amorphous oxide of Ga and Zn in the atomic ratio 2:1, Zn atom (bonded to 4 O at 1.94 to 2.04 Å), defect-free quenched configuration #4
functional: LAK on r2SCAN geometries
remark: such values missed their lab check; a learned potential made the glass
⁶⁷Zn NMR quadrupolar coupling parameter C_Q: -17.2 MHz

amorphous oxide of Ga and Zn in the atomic ratio 1:2, Zn atom (bonded to 4 O; 2.36 Å from the defect) at interstitial H (charge +1; as a hydroxyl; nearest metals Zn at 2.4 Å, Zn at 2.4 Å, Zn at 2.4 Å, Ga at 2.6 Å and Zn at 2.8 Å)
functional: LAK on r2SCAN geometries
remark: such values missed their lab check; a learned potential made the glass; includes a lasting rearrangement of the glass
⁶⁷Zn NMR quadrupolar coupling parameter C_Q: 33.3 MHz